Calculated properties

r2SCAN+rVV10 run on ThRb2Cl8 (space group C2/m) finished: electrons per atom (filled shells, Rb 4p) = 6.0, band centre from the valence band top (filled shells, Rb 4p) = -8.81 eV, electrons per atom (filled shells, Th 6d) = 2.0, electrons per atom (filled shells, Th 5f) = 0.6, band centre from the valence band top (filled shells, Th 5f) = -1.07 eV, electrons per atom (filled shells, Cl 3p) = 5.4
r2SCAN+rVV10 run on C8H8Cu2N8 (space group P21/c) finished: bulk modulus = 33 GPa